Simulation summary

Au₂BaO₁₆S₄ [C2/m, monoclinic] by r2SCAN → constant-volume specific heat capacity at 298 K 0.406 J/g·K
Sn3SbF9 [Pbcm] by r2SCAN → constant-volume specific heat capacity at 298 K 0.449 J/g·K